First-principles data

Q: What does r2SCAN give for AgAu7CuSn2 in #8 (-1.5% [100] uniaxial strain)?
A: The cell length a is 14.41 angstrom, the b-axis length is 4.395 angstrom, the c-axis lattice parameter is 6.505 angstrom, the calculated density is 14.41 g/cm³, the ⟨d_NN⟩ is 2.726 angstrom and the shortest Ag nearest-neighbour distance is 2.792 angstrom.

Task: estimate the HSE06 result for NbMn2Ga in #225 (FM spin arrangement) (remark: doubtful).
Answer: volume per atom 15.9 Å³ per atom

Task: estimate the r2SCAN result for ilmenite-type CaSnO3 (+1.5% shear, axes [0001] and [1-100]).
Answer: energy relative to the unstrained structure 0.574 meV/atom and shear stress τ 0.906 GPa

Task: estimate the optB86b-vdW result for Ga2SeS in P2/m (+1% uniaxial strain along [010], other dimensions held).
Answer: calculated bandgap energy 1.33 eV

Q: What does SevenNet-0 (machine-learned potential) give for ZrSnSe2S2 in #81 ((110) in-plane biaxial strain of +0.8%)?
A: The volume per atom is 33.2 Å³ per atom.

Task: estimate the WC result for Mg2HgMnTe4 in #156 (remark: not the ground state).
Answer: electron effective mass 0.07 m_0

Task: estimate the PET-MAD-S 1.6 (machine-learned potential) result for CsPH in #12 (keeping the CsAsH lattice).
Answer: Hill-averaged shear modulus G_H 4.60 GPa, isotropic Young's modulus in the Voigt–Reuss–Hill (VRH) scheme 11.50 GPa, ν_H 0.250, polycrystalline longitudinal sound velocity 2.105 km s⁻¹, S-wave velocity of the polycrystalline material 1.215 km s⁻¹ and elastic Debye temperature θ_D 130.3 K

Q: What does LDA give for Mg3P2 in #12 ((001) in-plane biaxial strain of -2.4%)?
A: The calculated minimum direct band gap is 1.799 eV.
Measurements on unstrained Mg3P2 (Ia-3) find a band gap of 1.6 eV (approximate value).

Q: What does r2SCAN+rVV10 give for Cr2Ga2S5 in #194?
A: The calculated density is 3.843 g/cm³, the ⟨d_NN⟩ is 2.334 angstrom, the cell length a is 3.657 angstrom, the c-axis lattice parameter is 30.13 angstrom and the average nearest-neighbor distance at the 7-coordinate Cr site is 2.593 angstrom.

Task: estimate the HSE03 result for K2SnI6 in #225.
Answer: calculated minimum direct band gap 0.615 eV

Task: estimate the r2SCAN+D3(BJ) result for TaS2 in R-3m (at 2 GPa).
Answer: spectral reflectance at 589 nm 40.23 %, refractive index at a wavelength of 589 nm 1.674, imaginary part of the refractive index at 589 nm 2.013, refractive index at a wavelength of 193 nm 2.777 and imaginary part of the refractive index at 193 nm 2.000

Task: estimate the PET-OMat-S (machine-learned potential) result for W2Ru5 in R-3m.
Answer: volume per atom 14.6 Å³ per atom